DFT results

Within r2SCAN+rVV10, the reaction O-H* + Ru(tmm)(CO)3 → O-Ru(CO)3(tmm·H)* (Ru(tmm)(CO)3 = tricarbonyl(trimethylenemethane)ruthenium) at a full inhibitor layer of 1,3-diisopropylimidazol-2-ylidene (bound by IiPr + H* → C9H17N2*; 0.7 per nm²) on methylated amorphous SiO2 (a model of SiOCH), with 2.8 Si-CH3 and 1.4 OH per nm² (1.45 nm² cell) (remark: one patch of a glass that a learned potential made; the slab may have a lower form) is found to have a net Bader charge of the reacting O atom at the TS of -1.44 e, a net Bader charge of the reacting H atom at the TS of 0.49 e, a net Bader charge of the reacting Ru atom at the TS of 1.00 e and a net Bader charge of the reacting C atom at the TS of -0.17 e.
Within r2SCAN+rVV10, the reaction O-H* + HfCpCl3 → O-Hf(C5H5)Cl2* + HCl (HfCpCl3 = trichloro(cyclopentadienyl)hafnium) at a full inhibitor layer of acetylacetone (enol) (bound by Hacac + OH* → C5H7O2* + H2O; 3.3 per nm²) on amorphous HfO2 with 6.7 OH per nm² (1.19 nm² cell) (remark: a surface atom is drawn up, over an unknown barrier; an unconfirmed saddle; one patch of a glass that a learned potential made) is found to have a net Bader charge of the reacting O atom at the TS of -1.27 e, a net Bader charge of the reacting H atom at the TS of 0.36 e, a net Bader charge of the reacting Hf atom at the TS of 2.39 e and a net Bader charge of the reacting Cl atom at the TS of -0.39 e.